* amorphous In-Ga oxide (In:Ga = 1:2), 24 In atoms, defect-free, quenched sample 5: r²SCAN (remark: not checked against measurements; a learned potential made the glass) average initial-state chemical shift in In 1s binding energy for the 15 sites that are 5-fold coordinated by oxygen, referenced to the mean over all indium sites 0.05 eV, average initial-state chemical shift in In 1s binding energy for the 9 sites that are 6-fold coordinated by oxygen, referenced to the mean over all indium sites -0.08 eV